First-principles data

fcc Rh Σ5(001) twist GB with Ni solute, substituted for Rh, areal solute concentration 2.77 atoms/nm²
functional: DFT (LDA)
remark: the functionals differ on the solute's moment
magnetic moment of the Ni solute: 0.00 μB